Calculated properties

formula  space group  functional  remark  result
NbMoCo4  F-43m  DFT-PBE  -  calculated density 9.451 g/cm³; average nearest-neighbor distance 2.494 Å; average bond length from Nb to its 16 closest atoms 2.802 Å; average bond length from Mo to its 16 closest atoms 2.801 Å
YScAl3N5  Imm2  DFT-PBEsol  -  calculated density 4.589 g/cm³; average nearest-neighbor distance 2.081 Å; lattice parameter a 3.029 Å; unit-cell parameter b 4.468 Å; c-axis lattice parameter 15.23 Å; average bond length from Sc to its 6 closest atoms 2.187 Å
Nb3MoO6  R3  DFT-PBEsol  -  calculated density 7.043 g/cm³; average nearest-neighbor distance 2.082 Å; lattice parameter a 4.851 Å; c-axis lattice parameter 16.33 Å; average bond length from Nb to its 6 closest atoms 2.112 Å
Hf2Se3S  Cm  PBE+D3(BJ)  -  calculated density 7.346 g/cm³; average nearest-neighbor distance 2.603 Å; lattice parameter a 13.61 Å; unit-cell parameter b 3.691 Å; c-axis lattice parameter 6.380 Å; angle between the a and c axes of the conventional cell 117.9 °
PbGeSi4C4Sn2  Cm  DFT-PBEsol  -  calculated density 5.538 g/cm³; average nearest-neighbor distance 2.058 Å; lattice parameter a 20.37 Å; unit-cell parameter b 3.213 Å; c-axis lattice parameter 6.210 Å; angle between the a and c axes of the conventional cell 90.78 °
MgGeSi2N4  I-4  DFT-PBE  -  calculated density 3.730 g/cm³; average nearest-neighbor distance 1.881 Å; lattice parameter a 4.849 Å; c-axis lattice parameter 7.919 Å; average bond length from Mg to its 4 closest atoms 2.196 Å; average bond length from Ge to its 4 closest atoms 2.317 Å
Ga2Al2SbAs3  R3m  DFT-PBEsol  -  calculated density 4.614 g/cm³; average nearest-neighbor distance 2.492 Å; lattice parameter a 8.192 Å; c-axis lattice parameter 20.06 Å; average bond length from Sb to its 4 closest atoms 2.596 Å; average bond length from As to its 4 closest atoms 2.480 Å
Ta3MoW2N6  P3  DFT-PBEsol  -  calculated density 13.69 g/cm³; average nearest-neighbor distance 2.055 Å; lattice parameter a 5.151 Å; c-axis lattice parameter 5.756 Å; average bond length from Mo to its 3 closest atoms 2.019 Å; average bond length from W to its 3 closest atoms 2.065 Å
Nb4Co4Sn3Pb  P-43m  DFT-PBEsol  -  calculated density 9.405 g/cm³; average nearest-neighbor distance 2.551 Å; lattice parameter a 5.912 Å; average bond length from Sn to its 4 closest atoms 2.551 Å; average bond length from Pb to its 4 closest atoms 2.587 Å
Sn3GeSe4  Pm-3m  rev-vdW-DF2  -  calculated density 5.927 g/cm³; average nearest-neighbor distance 2.965 Å; lattice parameter a 5.931 Å; average bond length from Sn to its 6 closest atoms 2.965 Å; average bond length from Ge to its 6 closest atoms 2.965 Å
Hf2Sn2S5Se2Te  P1  DFT-PBE  -  calculated density 5.460 g/cm³; average nearest-neighbor distance 2.582 Å; lattice parameter a 7.509 Å; unit-cell parameter b 7.537 Å; c-axis lattice parameter 7.594 Å; average bond length from Sn to its 6 closest atoms 2.733 Å
HfMn3Fe3Si5Ge  P1  DFT-PBEsol  not the ground state  calculated density 7.504 g/cm³; average nearest-neighbor distance 2.411 Å; lattice parameter a 4.851 Å; unit-cell parameter b 4.872 Å; c-axis lattice parameter 7.784 Å; average bond length from Ge to its 6 closest atoms 2.428 Å